crystal; method; remark; shortest distance to an Ta atom at the transition state of the lowest-barrier hop [Å]; z_TS − z_top(clean) for the lowest-barrier hop [Å]; Bader charge at the transition state for the most favourable hop [e]; absolute Hirshfeld spin moment of the adatom at the saddle point of the easiest hop [μB]
single Mo adatom on the Ta(110) surface alloy with 25 at.% Sb in the outermost layer; r2SCAN+rVV10; the added element's arrangement is assumed; 2.30; 1.27; -0.20; 0.25